{"formula": "CaLaNi2Sb2", "sg": "P63/mmc", "xc": "r2SCAN meta-GGA", "average Bader charge of Ca [e]": 1.43, "average Bader charge of La [e]": 1.57, "average Bader charge of Ni [e]": -0.53, "average Bader charge of Sb [e]": -0.96}
{"formula": "Na4Cd3MoO8", "sg": "R-3m", "xc": "r2SCAN meta-GGA", "average Bader charge of Na [e]": 0.87, "average Bader charge of Cd [e]": 1.24, "average Bader charge of Mo [e]": 2.81, "average Bader charge of O [e]": -1.25}